Computed values

compound, space group, method, remark, energy relative to the WC type structure [meV/atom]
WP, F-43m, MACE-MPA-0 (machine-learned potential), -, 897.3
delta′-NbN, P63/mmc, PET-MAD-S 1.6 (machine-learned potential), -, 32.12
WN, P6_3mc, r²SCAN, doubtful: it includes the strain energy of another functional's geometry, 86.37
MoP, Fm-3m, PET-OMat-S (machine-learned potential), -, 682.1
VN, P63mc, r²SCAN, doubtful: it includes the strain energy of another functional's geometry, 393.1
TaP, I4_1md, WC, -, -3.80